Compound	Case	Functional	Remark	Result
amorphous multicomponent oxide with In, Ga and Zn cations in a mole ratio of 2:3:1	In atom (bonded to 5 O and 1 H; to 6 O without the defect; 2.03 Å from the defect) at an O vacancy holding two H (charge 0; as two H on metals; the missing O was bonded to 1 In, 2 Ga and 1 Zn; nearest metals Ga at 2.0 Å, Ga at 2.2 Å, In at 2.3 Å, Zn at 2.8 Å and Ga at 3.4 Å)	HSE06 on r2SCAN geometries	such values missed their lab check, which had only other elements; a learned potential made the glass	¹¹⁵In quadrupolar coupling constant C_Q 269 MHz
amorphous In-Ga-Zn oxide (In:Ga:Zn = 4:1:1)	In atom (neighbours O at 2.07, 2.11, 2.18 and 2.21 Å; H at 1.98 Å; nearest metal In at 3.26 Å; 1.98 Å from the defect) at an O vacancy holding one H (charge -1; as H on metal; the missing O was bonded to 4 In; nearest metals In at 1.8 Å, In at 2.1 Å, In at 2.5 Å, In at 2.5 Å and Ga at 3.4 Å)	LAK on r2SCAN geometries	such values missed their lab check, which had only other elements; a learned potential made the glass; it may ionize in a larger cell; metals trap two of the electrons, and in HSE06 such forms are almost never as stable as charge +1	¹¹⁵In quadrupolar coupling constant C_Q -264 MHz; electric field gradient asymmetry parameter 0.75
amorphous In-Ga oxide (In:Ga = 3:1)	In atom (bonded to 5 O; 2.68 Å from the defect) at interstitial H (charge +1; as a hydroxyl; nearest metals In at 2.7 Å, In at 2.7 Å, In at 2.8 Å, Ga at 3.1 Å and In at 3.5 Å)	r2SCAN meta-GGA	such values missed their lab check, which had only other elements; a learned potential made the glass	¹¹⁵In quadrupolar coupling constant C_Q 122 MHz; electric field gradient asymmetry parameter 0.87
amorphous multicomponent oxide with In, Ga and Zn cations in a mole ratio of 2:1:3	In atom (bonded to 6 O; 3.79 Å from the defect) at an O vacancy holding one H (charge -1; as H on metal; the missing O was bonded to 1 In, 1 Ga and 1 Zn; nearest metals Zn at 1.7 Å, Ga at 1.7 Å, In at 2.3 Å, In at 2.8 Å and Zn at 3.2 Å)	LAK on r2SCAN geometries	such values missed their lab check, which had only other elements; a learned potential made the glass; it may ionize in a larger cell; metals trap two of the electrons, and in HSE06 such forms are almost never as stable as charge +1; the sign means little, as η is near 1	¹¹⁵In quadrupolar coupling constant C_Q 212 MHz
amorphous indium-zinc oxide (2:1 In:Zn)	In atom (bonded to 4 O; to 5 O without the defect; 2.03 Å from the defect) at an O vacancy (charge +2; the missing O was bonded to 3 In; nearest metals In at 2.0 Å, In at 2.5 Å, In at 3.4 Å, In at 3.5 Å and In at 3.7 Å)	LAK on r2SCAN geometries	such values missed their lab check, which had only other elements; a learned potential made the glass	¹¹⁵In quadrupolar coupling constant C_Q 344 MHz
amorphous In-Ga-Zn oxide (In:Ga:Zn = 3:1:1)	In atom (bonded to 5 O; 3.78 Å from the defect) at an O vacancy (charge +2; the missing O was bonded to 2 In and 1 Ga; nearest metals Ga at 2.1 Å, In at 2.2 Å, In at 2.3 Å, In at 3.1 Å and Zn at 3.4 Å)	r2SCAN meta-GGA	such values missed their lab check, which had only other elements; a learned potential made the glass	¹¹⁵In quadrupolar coupling constant C_Q -296 MHz; electric field gradient asymmetry parameter 0.38
amorphous multicomponent oxide with In, Ga and Zn cations in a mole ratio of 5:1:6	In atom (bonded to 6 O; 2.97 Å from the defect) at interstitial H (charge +1; as a hydroxyl; nearest metals Zn at 2.4 Å, In at 2.5 Å, In at 2.6 Å, In at 2.7 Å and In at 3.0 Å)	LAK on r2SCAN geometries	such values missed their lab check, which had only other elements; a learned potential made the glass; the structure isn't a minimum in HSE06	¹¹⁵In quadrupolar coupling constant C_Q 193 MHz
amorphous indium-gallium oxide (1:5 In:Ga)	In atom (bonded to 6 O; 2.88 Å from the defect) at an O vacancy (charge +2; the missing O was bonded to 2 In and 2 Ga; nearest metals Ga at 1.7 Å, Ga at 2.2 Å, In at 2.5 Å, In at 2.9 Å and Ga at 3.1 Å)	r2SCAN meta-GGA	such values missed their lab check, which had only other elements; a learned potential made the glass; includes a lasting rearrangement of the glass	¹¹⁵In quadrupolar coupling constant C_Q -132 MHz; electric field gradient asymmetry parameter 0.49
amorphous In-Ga oxide (In:Ga = 2:1)	In atom (bonded to 5 O; to 4 O without the defect; 3.37 Å from the defect) at interstitial H (charge -1; as H on metal; nearest metals In at 1.7 Å, In at 2.7 Å, In at 2.9 Å, In at 3.3 Å and In at 3.4 Å)	r2SCAN meta-GGA	such values missed their lab check, which had only other elements; a learned potential made the glass; usually not the lowest form at this charge; includes a lasting rearrangement of the glass; the sign means little, as η is near 1	¹¹⁵In quadrupolar coupling constant C_Q 155 MHz; electric field gradient asymmetry parameter 0.99
amorphous multicomponent oxide with In, Ga and Zn cations in a mole ratio of 10:1:1	In atom (bonded to 6 O; 3.74 Å from the defect) at an O vacancy holding one H (charge -1; as H on metal; the missing O was bonded to 4 In; nearest metals In at 1.7 Å, In at 1.9 Å, In at 2.6 Å, In at 2.6 Å and In at 4.0 Å)	LAK on r2SCAN geometries	such values missed their lab check, which had only other elements; a learned potential made the glass; it may ionize in a larger cell; metals trap two of the electrons, and in HSE06 such forms are almost never as stable as charge +1	¹¹⁵In quadrupolar coupling constant C_Q 161 MHz
a-In2O3	In atom (bonded to 6 O; 2.64 Å from the defect) at interstitial H (charge -1; as a hydroxyl; nearest metals In at 2.5 Å, In at 2.6 Å, In at 2.6 Å, In at 2.7 Å and In at 3.0 Å)	LAK on r2SCAN geometries	such values missed their lab check, which had only other elements; a learned potential made the glass; it may ionize in a larger cell; metals trap two of the electrons, and in HSE06 such forms are almost never as stable as charge +1; includes a lasting rearrangement of the glass	¹¹⁵In quadrupolar coupling constant C_Q 204 MHz
amorphous indium-gallium oxide (1:2 In:Ga)	In atom (bonded to 6 O; 2.78 Å from the defect) at interstitial H (charge +1; as a hydroxyl; nearest metals Ga at 2.3 Å, Ga at 2.4 Å, In at 2.8 Å, Ga at 3.0 Å and Ga at 3.0 Å)	HSE06 on r2SCAN geometries	such values missed their lab check, which had only other elements; a learned potential made the glass	¹¹⁵In quadrupolar coupling constant C_Q 236 MHz